First-principles data

When the reaction MoF6 → MoF5* + F* at a full inhibitor layer of acetic acid (bound by AcOH + OH* → C2H3O2* + H2O; 3.4 per nm²), less one molecule per cell, on amorphous SiO2 with 4.1 OH per nm² (1.45 nm² cell) is calculated with r2SCAN+rVV10 (remark: not checked against measurements; an unconfirmed saddle; one patch of a glass that a learned potential made; the slab has a lower form), the E$_{TS}$ relative to the separated reactants is 0.79 eV and the activation barrier from the adsorbed state is 1.20 eV. We ran RPBE//r2SCAN+rVV10 on the reaction C6H9* + H2 → hexyne + H* at a full inhibitor layer of 3-hexyne (bound by hexyne → C6H9* + ½ H2; 3.2 per nm²) on clean Ru(0001) (1.57 nm² cell) (remark: r2SCAN+rVV10 missed its lab check on layers' densities and losses; a barrierless path may exist; a higher saddle may lie on the way) and found that its E$_{TS}$ relative to the separated reactants is 0.00 eV and its max ΔE‡ from a minimum on the path is 0.43 eV. We ran rev-vdW-DF2//r2SCAN+rVV10 on the reaction MoOCl4 → MoOCl3* + Cl* at a full inhibitor layer of butylphosphonic acid (bound by BuPO3H2 → PC4H10O3* + ½ H2; 5.4 per nm²) on clean W(110) (1.48 nm² cell) (remark: not checked against measurements; the inhibitors move aside, over an unknown barrier; the top may be a constrained point on the way into the layer) and found that its E$_{TS}$ relative to the separated reactants is -0.44 eV. When the reaction N-H* + Hf(MeCp)2Me2 → N-Hf(MeCp)2Me* + CH4 (Hf(MeCp)2Me2 = dimethylbis(methylcyclopentadienyl)hafnium) at a full inhibitor layer of acetylacetone (enol) (bound by Hacac + NH2* → C5H7O2* + NH3; 3.4 per nm²) on NH$_2$/NH-terminated amorphous Si$_3$N$_4$ (4.3 NH$_2$/nm², 4.3 NH/nm²) (1.16 nm² cell) is calculated with HSE06-D3(BJ)//r2SCAN+rVV10 (remark: not checked against measurements; from a constrained structure, not a true saddle; its edge-sharing tetrahedra may be unusually reactive; one patch of a glass that a learned potential made; the slab has a lower form), the E$_{TS}$ relative to the separated reactants is 7.85 eV, the activation barrier from the adsorbed state is 8.64 eV and the TS energy on the inhibited surface relative to that on the uninhibited surface, each at its best site is 7.87 eV. We ran rev-vdW-DF2//r2SCAN+rVV10 on the reaction [C4H9O3P]H* + MoCl5 → [C4H9O3P]MoCl4* + HCl at a full inhibitor layer of butylphosphonic acid (bound by BuPO3H2 + OH* → PC4H10O3* + H2O; 3.3 per nm²), less one molecule per cell, on amorphous HfO2 with 6.7 OH per nm² (1.19 nm² cell) (remark: not checked against measurements; from a constrained structure, not a true saddle; one patch of a glass that a learned potential made; the true top may be higher) and found that its E$_{TS}$ relative to the separated reactants is 0.52 eV and its activation barrier from the adsorbed state is 1.70 eV. We ran optB88-vdW//r2SCAN+rVV10 on the reaction [C5HF6O2]* + MoCl5 → Cl* + [C5HF6O2]MoCl4* at a full inhibitor layer of hexafluoroacetylacetone (enol) (bound by Hhfac → C5HO2F6* + ½ H2; 2.8 per nm²) on clean TiN(100) surface (1.78 nm² cell) (remark: not checked against measurements; from a constrained structure, not a true saddle) and found that its E$_{TS}$ relative to the separated reactants is 2.74 eV. When the reaction Si-H* + MoO2Cl2 → Si-(MoO2Cl2·H)* on Si(100) (2×1) reconstructed surface with every dimer atom capped by one H (1.18 nm² cell) is calculated with HSE06-D3(BJ)//r2SCAN+rVV10 with a ωB97M-V cluster correction (remark: r2SCAN+rVV10 missed its lab check on barriers), the E$_{TS}$ relative to the separated reactants is 0.31 eV. When the reaction [C4H9S]* + HfCl4 → Cl* + [C4H9S]HfCl3 at a full inhibitor layer of butanethiol (bound by BuSH → C4H9S* + ½ H2; 6.1 per nm²), less one molecule per cell, on bare Co(0001) (1.47 nm² cell) is calculated with r2SCAN+rVV10 (remark: not checked against measurements; from a constrained structure, not a true saddle; the products lie above the transition state; the top may be a constrained point on the way into the layer), the E$_{TS}$ relative to the separated reactants is 0.04 eV. We ran optB88-vdW//r2SCAN+rVV10 on the reaction [C2H3O2]H* + Ru(EtCp)2 → [C2H3O2]Ru(EtCp)* + EtCpH (Ru(EtCp)2 = bis(ethylcyclopentadienyl)ruthenium) at a full inhibitor layer of acetic acid (bound by AcOH + OH* → C2H3O2* + H2O; 3.9 per nm²) on a-Ta$_2$O$_5$ slab with 4.7 surface OH per nm² (1.27 nm² cell) (remark: not checked against measurements; one patch of a glass that a learned potential made; the reference layer relaxed to a lower form; the slab has a lower form) and found that its E$_{TS}$ relative to the separated reactants is 0.37 eV, its activation barrier from the adsorbed state is 1.45 eV, its reaction energy from the separated reactants to the adsorbed products is -0.18 eV and its reaction energy between isolated reactants and isolated products is 0.78 eV. When the reaction Si-O + HCl → Si-Cl + H-O of one molecule with one Si-O bond in porous OSG (SiCOH) network of composition Si$_{27}$C$_{18}$O$_{45}$H$_{54}$ with three Si atoms for every two methyl groups (at one 1.62 Å bond picked as typical, with the attacked Si bonded to 3 O and 1 C, and the leaving O to 2 Si at an angle of 150° to the bond) is calculated with rev-vdW-DF2 on r2SCAN+rVV10 geometries (remark: barely checked against measurements; the glass is a bond-switching model; probably about 0.2 eV too low, to judge by coupled cluster on molecules), the relative TS energy ΔE$_{TS}$ (w.r.t. the gas-phase reactant and guest-free glass) is 1.08 eV and the ΔE‡ relative to the molecule's lowest minimum beside the bond is 1.49 eV. When the reaction O-H* + GaMe3 → O-GaMe2* + CH4 (GaMe3 = trimethylgallium) at a full inhibitor layer of (dimethylamino)trimethylsilane (bound by SiMe3(NMe2) + H* → SiC3H9* + C2H7N; 2.7 per nm²), less one molecule per cell, on a-Al$_2$O$_3$ slab with 7.2 surface OH per nm² (1.11 nm² cell) is calculated with optB88-vdW//r2SCAN+rVV10 (remark: not checked against measurements; one patch of a glass that a learned potential made; the slab has a lower form), the E$_{TS}$ relative to the separated reactants is -0.93 eV, the activation barrier from the adsorbed state is 0.40 eV, the TS energy on the inhibited surface relative to that on the uninhibited surface, each at its best site is -0.08 eV, the reaction energy from the separated reactants to the adsorbed products is -2.76 eV and the reaction energy between isolated reactants and isolated products is -2.41 eV. We ran rev-vdW-DF2//r2SCAN+rVV10 on the reaction Mo(NtBu)2(NMe2)2 → Mo(NtBu)2(NMe2)* + NMe2* (Mo(NtBu)2(NMe2)2 = bis(tert-butylimido)bis(dimethylamido)molybdenum) at a full inhibitor layer of 3-hexyne (bound by hexyne → C6H9* + ½ H2; 3.3 per nm²) on clean Mo(110) (1.54 nm² cell) (remark: not checked against measurements; from a constrained structure, not a true saddle) and found that its E$_{TS}$ relative to the separated reactants is 3.39 eV and its TS energy on the inhibited surface relative to that on the uninhibited surface, each at its best site is 7.40 eV. We ran PBE0-D3(BJ) on r2SCAN+rVV10 geometries on the reaction Ge-O + HF → Ge-F + H-O of one molecule with one Ge-O bond in amorphous GeO2 (at one 1.76 Å bond picked for a low transition state, with the attacked Ge bonded to 4 O, and the leaving O to 2 Ge at an angle of 110° to the bond) (remark: barely checked against measurements; a learned potential made the glass; probably about 0.2 eV too low, to judge by coupled cluster on molecules; the attacked bond doesn't fully break) and found that its relative TS energy ΔE$_{TS}$ (w.r.t. the gas-phase reactant and guest-free glass) is 0.14 eV.